{"compound": "tetragonal Hg1 Pb1 S1 Se1", "space_group": "P4/mmm", "method": "DFT-PBEsol", "mean atomic volume [Å3/atom]": 24.2}
{"compound": "Cs2PbSnF6", "space_group": "P4/mmm", "method": "DFT-r2SCAN", "mean atomic volume [Å3/atom]": 21.9}
{"compound": "rhombohedral Hg1 Pb1 Te2", "space_group": "R-3m", "system": "at a pressure of 1 GPa", "method": "DFT-r2SCAN", "mean atomic volume [Å3/atom]": 30.8}
{"compound": "orthorhombic Ga1 In2 P3", "space_group": "Imm2", "method": "DFT (LDA)", "mean atomic volume [Å3/atom]": 23.1}
{"compound": "rhombohedral Hg1 Mg1 S5 Zn3", "space_group": "R3m", "method": "DFT-PBEsol", "mean atomic volume [Å3/atom]": 21.1}
{"compound": "hexagonal Nb1 S4 Ta1", "space_group": "P-6m2", "system": "(0001)-plane biaxial strain: +2.4%", "method": "rVV10", "mean atomic volume [Å3/atom]": 20.5}
{"compound": "tetragonal Br1 Gd1 O1", "space_group": "P4/nmm", "method": "SevenNet-l3i5+D3(BJ) (machine-learned potential)", "mean atomic volume [Å3/atom]": 20.2}
{"compound": "Sr2TiSnO6", "space_group": "Pmm2", "method": "MACE-MPA-0 (machine-learned potential)", "mean atomic volume [Å3/atom]": 13.1}
{"compound": "trigonal C8 Si7 Zr1", "space_group": "P3m1", "method": "DFT-PBE", "mean atomic volume [Å3/atom]": 11.2}
{"compound": "monoclinic Ge1 O8 Si1 Sn2", "space_group": "P2/m", "system": "(001)-plane biaxial strain: +2.25%", "method": "PET-MAD-S 1.6 (machine-learned potential)", "mean atomic volume [Å3/atom]": 10.5}
{"compound": "tetragonal Al4 Pt1 Zn1", "space_group": "I422", "system": "ε_[001] = -0.8%, uniaxial", "method": "PET-OMAD-S (machine-learned potential)", "mean atomic volume [Å3/atom]": 15.8}
{"compound": "AlNbO4", "space_group": "Imm2", "method": "PET-MAD-S 1.6 (machine-learned potential)", "mean atomic volume [Å3/atom]": 16.6}